Calculated properties

Calculations on a Si atom (bonded to 3 Si at 2.34 to 2.48 Å; 2.0 Å from the defect's centre; 7.7 Å into the Si0.5Ge0.5 from the other interface) at a Ge vacancy (charge 0; 7.8 Å into the Si0.5Ge0.5 from the interface) in a stack of pseudomorphic Si0.5Ge0.5/Si(001) with PBEsol ΔSCF on HSE06 geometries (remark: atoms' shifts narrowly missed their lab check; one small model of the interface; the frozen core made Si's shifts 12% too large in test molecules) yield a Si 2p BE shift (reference: mean line position inside defect-free Si0.5Ge0.5) of -0.14 eV, an initial-state contribution to the Si 2p core-level shift relative to the mean line position inside defect-free Si0.5Ge0.5 of 0.22 eV and a final-state shift ΔE_fin(Si 2p) relative to the defect-free Si0.5Ge0.5 interior mean of -0.36 eV.
Calculations on a kink in the A step (close-packed, with a square microfacet) on the (111) surface of Al (Fm-3m) (unreconstructed, from the vicinal (9 7 13) surface with kinks 7.1 Å apart and terraces 9.5 Å wide, for the Al atom with 8 neighbours within 3.41 Å) with PBEsol yield an outward displacement from the bulk position normal to the vicinal surface of -0.02 Å and an average bond length change relative to bulk of -0.3 %.
Calculations on the gas-phase reaction Hf(CH3O)2(OH)2 + H2O → Hf(CH3O)(OH)3 + CH3OH with r2SCAN-D4//ωB97X-D3(BJ) (remark: the same calculation in ωB97M-V missed its lab check on activation energies; the saddle lies below the separated products) yield a H(TS) − H(separated reactants) at 298 K on the singlet (S = 0) surface of -27.4 kJ/mol.
With DD-r2SCAN + one-dimensional multiphonon theory with HSE06 coupling, we obtain for a manganese substitutional on boron (Mn_B) in c-BAs (total magnetic moment 4 μB for q = 0 and 5 μB for q = -1) (remark: from an extrapolated curve; other routes probably dominate; such values missed their lab check badly, and real capture can be far faster) a direct MPE hole capture cross section at 300 K (initial charge -1) of 2.4e-20 cm².
Calculations on the reaction Ru(CH3)Cp(CO)2* → Ru(cyclo[CCHCHCHCH])(CH3)(CO)2* + H* on Ru(0001) precovered with 10.1 H per nm² (cell cross-section 1.59 nm^2) with harmonic transition-state theory on rev-vdW-DF2 (remark: this method missed its lab check on clean surfaces' barriers; the search may have missed a lower arrangement of the layer; may be too fast, as any rise to the separated fragments isn't counted) yield a log10 of the forward rate coefficient in s⁻¹ at 200 °C of 9.7, a log10 of the forward rate coefficient in s⁻¹ at 300 °C of 10.3, a log10 of the forward rate coefficient in s⁻¹ at 400 °C of 10.7 and a log10(reaction probability per collision from the gas) at 300 °C, site blocking by the layer ignored of 0.0.
Calculations on the reaction TiCpCl3* → TiCl3* + (Cp)* on Al-terminated Al3Ti(110) precovered with 7.1 CH3 per nm² (cell cross-section 1.4 nm^2) with harmonic transition-state theory on RPBE//rev-vdW-DF2 (remark: an adsorbed state may be short-lived; the layer has a lower arrangement that the search missed; the program warned about an electronic state; the layer rearranges into a lower form than its reference; the search may have missed a lower arrangement of the layer; the layer is metastable; only an estimate, as no saddle converged; may be too fast, as any rise to the separated fragments isn't counted; the reactant is unbound in this method, so this means little) yield a log10 of the forward rate coefficient in s⁻¹ at 200 °C of -40.8, a log10 of the forward rate coefficient in s⁻¹ at 300 °C of -31.3 and a log10 of the forward rate coefficient in s⁻¹ at 400 °C of -24.7.
Calculations on one CO2 molecule in BSG (Si30B8O72, B:Si = 4:15) (at one cell's bottleneck, in a ring of 8 Si, 2 B and 10 O atoms, centred 1.78 Å from the nearest atom of the undisturbed glass, closest contact C to O 2.39 Å) with transition-state theory on r2SCAN+rVV10 (remark: not checked against measurements; the glass is a bond-switching model; uncertain by an order of magnitude or more; a real film may be far more permeable) yield a decadic logarithm of the gas permeability coefficient in mol·m⁻¹·s⁻¹·Pa⁻¹ for that cell at infinite dilution and 200 °C of -26.1, a decadic logarithm of the gas permeability coefficient in mol·m⁻¹·s⁻¹·Pa⁻¹ for that cell at infinite dilution and 400 °C of -23.0 and a decadic logarithm of the gas permeability coefficient in mol·m⁻¹·s⁻¹·Pa⁻¹ for that cell at infinite dilution and 900 °C of -19.7.
Calculations on the band of the C-C stretch of CH3 bonded to C (mixed with the rock of CH3 bonded to C; the higher in wavenumber of 2 such; 3 modes per cell) at the reacting site after the step O-H* + Hf(OiPr)4 → O-Hf(OiPr)3* + iPrOH on (101) surface of α-cristobalite SiO2 with 4.9 Q³ silanols/nm² (supercell cross-section 1.6 nm²) with r2SCAN+rVV10 (remark: not checked against measurements; the product may have lower forms) yield an infrared intensity I_⊥ (per cell, field perpendicular to the surface plane) of 8.7 km/mol.
Calculations on the surface reaction Al(N(CH3)2)2Cl(ads) → Al(N(CH3)2)2(ads) + Cl(ads) on Ni2Al3(10-11) with Al termination with rev-vdW-DF2 (remark: this method missed its lab check) yield an E_a from the adsorbed reactant of 1.02 eV and an energy of the activated complex relative to the reactant in the gas phase of -2.36 eV.
With transition-state theory on r2SCAN+rVV10, we obtain for the etch step CH3Cl(g) → CH3 (on 1 As) + Cl (on 1 In) (CH3Cl breaking its C-Cl bond) on clean InAs(110) (supercell cross-section 1.57 nm²) (remark: not checked against measurements) a log10 of the reaction rate per free site in s⁻¹ from the gas phase at 1 Torr and 25 °C of 1.5, a log10 of the reaction rate per free site in s⁻¹ from the gas phase at 1 Torr and 250 °C of 1.8, a log10 of the reaction rate per free site in s⁻¹ from the gas phase at 1 Torr and 600 °C of 2.1, a common logarithm of the rate coefficient in s⁻¹ for crossing the barrier from the adsorbed state at 25 °C of 3.0, a common logarithm of the rate coefficient in s⁻¹ for crossing the barrier from the adsorbed state at 250 °C of 6.7 and a common logarithm of the rate coefficient in s⁻¹ for crossing the barrier from the adsorbed state at 600 °C of 8.7.
Calculations on solid Zn4(C5H9O)4(Et)4 (C5H9O has SMILES [O-]CC1CCC1) (I41/a molecular crystal with 2 formula units in the primitive unit cell) with rev-vdW-DF2 yield a ρ_calc of 1.531 g/cm^3, a lattice constant a of 16.772 Å, a lattice constant c of 11.077 Å and a lowest optical phonon frequency ω_opt(Γ) of 31 cm⁻¹.
With r2SCAN, we obtain for a Ti_Al substitutional defect at the Σ7 (321)[-111] symmetric tilt GB in RuAl (CsCl type) (Al substitutional site, 1.5 Å off the boundary plane, 1 solute/1.00 nm²) (remark: not checked against measurements) a segregation energy from substitutional solution in the RuAl bulk (negative when the solute is bound) of 0.10 eV.
With PBEsol at r2SCAN's lattice, we obtain for the lithium-hydrogen pair (Li_Zn–H_i) in zinc-blende ZnSe (F-43m) (charge 0, C3v symmetry, local vibrational mode: the 2nd highest of 3, 2-fold degenerate) (remark: the cell may be too small) a vibrational wavenumber in the harmonic approximation using a cell with 64 sites and a single k point of 444 cm⁻¹.
Calculations on the cadmium-manganese pair (Cd_Ga–Mn_Ga) in wurtzite GaN (charge +1, spin 1, about Cs symmetry, nucleus: Ga with 4 N at 1.93 to 2.04 Å, 3.18 Å from the atom with the most spin) with DD-PBE0 on HSE06 geometries (remark: the isotropic part lacks core polarization) yield a ⁶⁹Ga isotropic hyperfine coupling of 23.2 MHz and an axial hyperfine coupling constant b of ⁶⁹Ga (with A∥ = a + 2b) of 1.53 MHz.
With TASK on r2SCAN geometries, we obtain for B-substituted InGaZnO4 (R3m, 25% of the Zn sublattice, 3.1×10²¹ cm⁻³) (crystalline, Ga and Zn in distinct layers, ordered neutral dopants, lattice constants fixed at pristine r2SCAN values, dopant site symmetry m, SOC neglected) (remark: not checked against measurements; the host is distorted throughout the cell; another form is close in energy, and other methods may prefer it) an rms electron–defect scattering matrix element of the dopant multiplied by supercell volume Ω, for q = 1.12 Å⁻¹ at 2.69 eV from the conduction band edge of 55 eV Å³.
With r2SCAN + T-matrix, we obtain for a carbon substitutional on oxygen (C_O) in α-Al2O3 (R-3c) (q = -2) (remark: not checked against measurements; the defect's scattering is probably a little low; a charged defect's resonance can depend on the cell's size; the change in the bonds probably reaches beyond the atoms calculated) a ν_res, lowest resonant scattering frequency of phonons, sharp or broad, from phase shifts of 6.4 THz.
With rev-vdW-DF2, we obtain for scission of surface-bound OCCH2CO into surface-bound CH2CO and CO on Ir(100) (remark: not checked against measurements) an energy of reaction with all species adsorbed separately of -1.11 eV.
With RPBE//rev-vdW-DF2, we obtain for CH3CH2I* → CH2CH2I* + H* on Mo(110) already carrying 1.7 × 10¹⁴ C6H6/cm² (cell cross-section 1.75 nm^2) (remark: the saddle is mainly another motion than the bond's breaking; a reactant or product has no intact minimum; further bonds break past the saddle) an E_a from the adsorbed reactant of 0.14 eV.
Calculations on 2H-phase MoS2 (P63/mmc) with 1.56% As-for-S substitution (dopant concentration 5.8×10²⁰ cm⁻³) (layered crystal in bulk form, neutral dopant superlattice, r2SCAN+rVV10 cell parameters of the undoped host, SOC excluded) with r2SCAN on r2SCAN+rVV10 geometries (remark: not checked against measurements) yield a distance of E_F below the VB edge of 0.296 eV and a distance of the Fermi level below the bottom of the conduction band of 1.284 eV.
With rev-vdW-DF2, we obtain for CH3 adsorbed on Si-terminated PtSi(011) (axes b < a < c) precovered with 17.7 Pt per nm² (1.58 nm² cell) a sum of net atomic Bader charges over the adsorbate of -0.03 e, an adsorption-induced work function change of -0.16 eV and a harmonic ν_max of the adsorbate of 3034 cm⁻¹.
With transition-state theory on RPBE with r2SCAN+rVV10's prefactor, we obtain for a stepped Ag(100) surface with a single Au adatom at a close-packed step (remark: the same calculation in r2SCAN+rVV10 missed its lab check on barriers) a rate constant k(25 °C) per path for terrace hops of 54000 s⁻¹, a rate constant k(100 °C) per path for terrace hops of 1.8e+06 s⁻¹, a rate constant k(250 °C) per path for terrace hops of 9.6e+07 s⁻¹ and a rate constant k(400 °C) per path for terrace hops of 8.8e+08 s⁻¹.
Calculations on a freestanding 3.05 nm (10-10) film of TaN (P-6m2) (thickness: 24 atomic layers, surfaces: nonequivalent, top termination: Ta) with PBEsol on rescaled r2SCAN geometries yield a g(E_F), electronic density of states per atom at the Fermi level of 0.171 states/(eV atom).
With r2SCAN+rVV10, we obtain for the reaction CH3* + H* → CH4(g) (recombinative desorption) at facing atoms of two dimer rows (Ge-CH3 and Sn-H) on otherwise adsorbate-free Ge(001)-(2×1) (periodic surface cell, 2.56 nm²) (remark: this method missed its lab check on barriers) an activation energy E_a of 1.80 eV and a reverse activation energy from the adsorbed products of 1.74 eV.
With r2SCAN+rVV10, we obtain for the etch step (*Ge)2(*GeH)Ge(OH) + H2O(g) + NH3(g) → (*Ge)(*GeH)Ge(OH)2 + *GeH + NH3(g) (H2O breaking the Ge-Ge back bond, with NH3 as the proton's relay) on (2×1) Ge(100) with one hydrogen atom chemisorbed on each atom of the surface dimers (supercell cross-section 1.28 nm²) a change in surface-normal dipole per cell at the TS vs. the pre-reaction surface (outward positive) of 0.16 e Å, a partial atomic charge (Hirshfeld) of the reacting O in the transition structure of -0.29 e, a partial atomic charge (Hirshfeld) of the reacting N in the transition structure of -0.17 e and a change in outward dipole moment per cell after the reaction step and removal of any gaseous product, relative to the surface before the step of -0.10 e Å.
With DD-PBE0 on HSE06 geometries, we obtain for the fluorine-lanthanum pair (F_O–La_Zr) in HfZrO4 (Pc) (polar orthorhombic phase, Hf and Zr in alternate (001) planes, charge +1, spin 1/2, on the O site with 2 Hf and 1 Zr at a mean 2.11 Å, about C1 symmetry, nucleus: La with 7 O at 2.29 to 2.94 Å and 1 F at 2.47 Å, part of the defect, 2.32 Å from the atom with the most spin) (remark: a lower, rearranged state exists; the isotropic part lacks core polarization) an isotropic part of the ¹³⁹La hyperfine tensor of 103 MHz and an anisotropic ¹³⁹La hyperfine coupling constant b (A∥ = a + 2b) of 49.0 MHz.
Calculations on the reaction CH3* + H* → CH4(g) (recombinative desorption) at the two atoms of the upper terrace's last dimer (Si-CH3 and Si-H) on stepped Si(001)-(2×1) (rebonded SB steps, otherwise clean) (periodic surface cell, 4.73 nm²) with HSE06-D3(BJ)//r2SCAN+rVV10 (remark: not checked against measurements; the steps were kept buckled, though a level form with spins is lower in some methods) yield a reaction energy, final state = products on the surface before desorption of 1.65 eV.
With ωB97M-V//ωB97X-D3(BJ), we obtain for the formation of CH3B(CH3)SiCl2CH3 from B(CH3)3 and SiCl2 via gas-phase insertion a H(products) − H(reactants) at 298 K of -124.9 kJ/mol, a reaction Gibbs energy Δ_rG at 100 °C and 1 bar of -67.0 kJ/mol, a reaction Gibbs energy Δ_rG at 200 °C and 1 bar of -51.4 kJ/mol, a reaction Gibbs energy Δ_rG at 300 °C and 1 bar of -36.2 kJ/mol and a reaction Gibbs energy Δ_rG at 400 °C and 1 bar of -21.1 kJ/mol.
Calculations on P diffusion into the Si-terminated IrSi(011) surface (b<a<c, 1.3 P/nm², from the preferred site on the surface down to the preferred site no deeper than 2.15 Å) with r2SCAN+rVV10 on rescaled rev-vdW-DF2 geometries (remark: not checked against measurements; a lower route may have been missed; the saddle leads to a state with a displaced host atom) yield an overall barrier height excluding zero-point energy of 2.49 eV.
With BEEF-vdW on rev-vdW-DF2 geometries, we obtain for an ordered monolayer of the amine C18H39N (R-NH2 → RNH2*, R = octadecyl) on bare Ti(0001) substrate (3.85 molecules per square nanometre, with 2 in the computational cell) (remark: not checked against measurements; r2SCAN+rVV10's magnetism here may be an artefact) a work function Φ of the uncoated substrate of 4.53 eV.
With PBEsol ΔSCF on r2SCAN geometries, we obtain for the fluorine-indium pair (F_O–In_Hf) in monoclinic HfO2 (charge -2, on the O site with 3 Hf at 2.04 to 2.14 Å, atom: Hf with 6 O at 2.00 to 2.33 Å and 1 F at 2.33 Å, 2.2 Å from the defect) (remark: such values missed their lab check, which had only other elements; the frozen core may make Hf's shifts 10 to 20% too large) a Hf 4f XPS chemical shift relative to the defect-free host of -0.49 eV.
With B3LYP-D4/C-PCM, we obtain for TS1 for H3O⁺ acid hydrolysis of the Al-P bond in AlCl2(H2O)-PH2, an AlP cluster model, in water (3 further explicit waters, etchant at 1 mol/L, hydrolysis; at this point: H transfer) a length of the Al–P bond to the leaving group of 2.370 Å and a magnitude of the imaginary frequency ν‡ of 1107 cm⁻¹.
With r2SCAN, we obtain for an O atom (bonded to 1 In and 2 Zn; 3.78 Å from the defect) at an O vacancy with one H 3.5 Å away (charge -1; as H on metal; the missing O was bonded to 2 In and 1 Zn; the metals nearest to the vacant site are In at 1.6 Å, Zn at 1.7 Å, Zn at 1.8 Å, In at 3.6 Å and Zn at 4.0 Å) in amorphous In-Ga-Zn oxide (In:Ga:Zn = 2:1:2) (remark: such values missed their lab check; a learned potential made the glass; metals trap two of the electrons, and in HSE06 such forms are almost never as stable as charge +1) a nuclear quadrupole coupling constant C_Q of ¹⁷O of 4.86 MHz and an EFG asymmetry parameter η of 0.83.